First-principles data

## amorphous InGaZnO$_{4}$ with a low mass density of 5.24 g cm⁻³, O atom (bonded to 2 Ga and 1 Zn; 3.58 Å from the defect) at interstitial H (charge -1; as H on metal; nearest metals Zn at 1.7 Å, Zn at 1.8 Å, Zn at 2.9 Å, In at 3.0 Å and Ga at 3.6 Å)
LAK on r2SCAN geometries results
remark: such values missed their lab check; a learned potential made the glass; usually not the lowest form at this charge; includes a lasting rearrangement of the glass
C_Q(¹⁷O): 3.93 MHz